Simulation summary

Within r²SCAN+D3(BJ), a sheet of Mo3S3SeTe2 (Cm) (2 layers) is found to have a cleaving energy of 0.51 J m⁻².
A 2D slab of HfZrS₃Te (Pm, monoclinic) (1L nanosheet) was studied in HSE06+D3, where its cleaving energy equals 0.21 J m⁻².
Within r²SCAN+D3(BJ), a 2D slab of Sb₄SeTe₅ (P2/m, monoclinic) (1L nanosheet) is found to have a cleaving energy of 0.33 J m⁻².
Within DFT (LDA), a sheet of TaMoTe4 (Pmn21) (2 layers) is found to have a cleaving energy of 0.44 J m⁻².
A 2D slab of ScHCl (R3̄m, rhombohedral) (3 monolayers) was studied in vdW-DF-C09, where its cleaving energy equals 0.35 J m⁻².
A 2D slab of C₃NH₅Br (P1̄, triclinic) (1L nanosheet) was studied in r²SCAN+rVV10, where its cleaving energy equals 0.31 J m⁻².
A 2D slab of 2H-VSe₂ (P6₃/mmc, hexagonal) (2 monolayers) was studied in r²SCAN+D3(BJ)-ATM, where its cleaving energy equals 0.33 J m⁻².
A 2D slab of As₂OS₂ (P1, triclinic) (2 monolayers) was studied in r²SCAN+rVV10, where its cleaving energy equals 0.33 J m⁻².
Within rVV10, a sheet of Hf3TiS5Se3 (Cm) (1 layer) is found to have a cleaving energy of 0.38 J m⁻².
A 2D slab of Hf₂PSe₂ (R3̄m, rhombohedral) (3 monolayers) was studied in DFT (LDA), where its cleaving energy equals 0.31 J m⁻².
Within rev-vdW-DF2, a 2D slab of GaTeSiAs (P3m1, trigonal) (4 monolayers) is found to have a cleaving energy of 0.30 J m⁻².
A sheet of PdNb2Te6 (C2/m) (2 layers) was studied in optB88-vdW, where its cleaving energy equals 0.40 J m⁻².